First-principles data

| Formula | Space group | Theory | Result |
|---|---|---|---|
| Be1 Cd1 Ge2 P4 | I-4 | r2SCAN | hydrostatic pressure coefficient of the energy gap 22.6 meV/GPa; calculated band gap volume deformation potential -1.84 eV; B 81.5 GPa |
| Cu3 S2 Se2 Ta1 | Cmm2 | r2SCAN | hydrostatic pressure coefficient of the energy gap -15.7 meV/GPa; calculated band gap volume deformation potential 0.64 eV; calculated dE_g^dir/d ln V 0.96 eV; B 40.4 GPa |